DFT results

| Compound | Space group | Theory | Result |
|---|---|---|---|
| CoPt3 | C2/m | MEAM (force field) | GH 73.82 GPa; isotropic Young's modulus in the Voigt–Reuss–Hill (VRH) scheme 202.1 GPa; Hill-averaged Poisson ratio 0.369; polycrystalline longitudinal sound velocity 4.370 km/s; vt (polycrystal) 1.990 km/s; θD from the mean sound velocity 274.9 K |
| trigonal Sc4SnTe7 | P-3m1 | rVV10 | GH 17.77 GPa; isotropic Young's modulus in the Voigt–Reuss–Hill (VRH) scheme 45.03 GPa; c11 67.53 GPa; c12 20.18 GPa; c13 17.57 GPa |